Calculated properties

Crystal; Space group; System; Functional; Remark; Surface energy [J/m²]
hexagonal americium(III) chloride; P6_3/m, No. 176; (10-10) surface, t_film = 12.7 Å; PBEsol+SOC; -; 0.12
hexagonal MnFe2Ni; P-6m2, No. 187; (11-20) surface, t_film = 7.3 Å; MEAM (force field); -; 2.01
tetragonal Ti4Fe; I4/m, No. 87; (101) surface, t_film = 11.0 Å; DFT (PBEsol); -; 2.37
rhombohedral NiAuSn6; R-3, No. 148; (10-10) surface, t_film = 3.7 Å; r2SCAN meta-GGA; -; 0.48
monoclinic ordered Sr0.2Ca0.8O; C2/m, No. 12; (010) surface, t_film = 6.8 Å; DFT-LDA; doubtful: it includes the strain energy of another functional's geometry; 1.71
rhombohedral ordered InP0.75Sb0.25; R3m, No. 160; (11-20) surface, t_film = 8.5 Å; SCAN+rVV10; doubtful: it includes the strain energy of another functional's geometry; 0.63
tetragonal Y4AgZn; P4/mmm, No. 123; (101) surface, t_film = 10.2 Å; vdW-DF3-opt2; doubtful: it includes the strain energy of another functional's geometry; 1.34
orthorhombic TiNbRu3Al; Amm2, No. 38; (010) surface, t_film = 8.6 Å; vdW-DF-cx; doubtful: it includes the strain energy of another functional's geometry; 2.99
orthorhombic dicopper tin trisulfide; Imm2, No. 44; (010) surface, t_film = 11.4 Å; DFT-LDA; doubtful: it includes the strain energy of another functional's geometry; 0.47
rhombohedral MnPt2Sn4; R-3m, No. 166; (0001) surface, t_film = 9.1 Å; DFT-LDA; doubtful: it includes the strain energy of another functional's geometry; 0.85
Ni2SnSb; Pbcm; (010) surface, 10.2 Å film; r2SCAN meta-GGA; -; 1.13
Ni3Sn-type La3Al; -; (0001) surface, t_film = 10.7 Å; r2SCAN+SOC; -; 0.85